Computed values

With r2SCAN, we obtain for Na2HPO4·H2O (space group P-1) a gap slope with pressure of 128 meV/GPa, a theoretical gap slope with log volume of -5.54 eV, a theoretical least direct gap slope with log volume of -5.52 eV and a hydrostatic bulk modulus of 43.3 GPa.
Calculations on Sr4MnRe2O12 (space group R-3m) with r²SCAN+U yield a hole mass (in the ab plane) of 7.7 m_e.
With r²SCAN+rVV10, we obtain for Sr2NiIrGe2 (space group Ibam) a formation energy of -0.6 eV/atom.
Calculations on Hf2Co2Ga (space group P4/mbm) with r2SCAN yield a formation energy of -0.4 eV/atom.
With r2SCAN, we obtain for CoSnSb (space group F-43m) a formation energy of 0.1 eV/atom.
With r²SCAN shifted to the HSE06 gap, we obtain for kotoite-type Cd3(BO3)2 a refractive index at long wavelengths of 1.82, an electronic permittivity of 3.32, a refractive index at 589 nm of 1.85, a birefringence at long wavelengths of 0.025, a birefringence at 589 nm of 0.027 and a Abbe number of 43.
Calculations on LaNi4Zn2 (space group I4/mmm) with r2SCAN yield a reflectance (450 nm) of 56 %, a reflectance (550 nm) of 59 %, a reflectance (633 nm) of 61 % and a reflectance (650 nm) of 62 %.
Calculations on Mg6AgSn5 (space group Cmmm) with r2SCAN yield an interband ε2 (0.5 eV) of 178, an interband ε2 (0.75 eV) of 111, an interband ε2 (1 eV) of 61, an interband ε2 (1.25 eV) of 33, an interband ε2 (1.5 eV) of 21 and an interband ε2 (2 eV) of 14.
Calculations on CsFeHfS3 (space group P-1) with r2SCAN yield a formation energy of -1.4 eV/atom.
Calculations on C7H7ClCuN (space group P21/c) with r²SCAN+rVV10 shifted to the HSE06 gap yield an onset of direct absorption at 1 per μm of 3.41 eV, a theoretical onset above band gap of 0.05 eV, an onset of direct absorption at 10 per μm of 3.47 eV, a direct absorption at 589 nm of 0.00 per μm and an efficiency of an ideal solar cell 0.5 μm thick by direct absorption of 1.6 %.
Calculations on Sc3Mg2Hf (space group P4/mmm) with r2SCAN yield a theoretical band gap with spin-orbit coupling of 0.00 eV.
With r2SCAN, we obtain for BaYb6Si7O24 (space group P21/m) a hole mass (along c) of 6.8 m_e.
Calculations on K2Bi2SnS6 (space group C2/m) with r²SCAN+rVV10 yield a mean Bader charge (K) of 0.82 e, a mean Bader charge (Bi) of 1.37 e, a mean Bader charge (Sn) of 1.71 e and a mean Bader charge (S) of -1.02 e.
With r2SCAN, we obtain for YbZn2 (space group Imma) an elastic constant (C44) of 27.2 GPa, an elastic constant (C55) of 31.3 GPa and an elastic constant (C66) of 23.0 GPa.
Calculations on Fe4Ni5Pt (space group C2/m) with r²SCAN with spin–orbit coupling yield a magnetic anisotropy constant of 2.56 MJ/m³, a magnetic anisotropy energy of 0.21 meV per magnetic atom, a magnetic anisotropy field of 4.1 T, a magnetic hardness parameter of 1.13, a bound on the energy product of 501 kJ/m³ and a spin magnetisation of 1.59 T.
With r²SCAN+U+rVV10, we obtain for HgV2Cl4 (space group C2/m) a volume of 28 Å³/atom.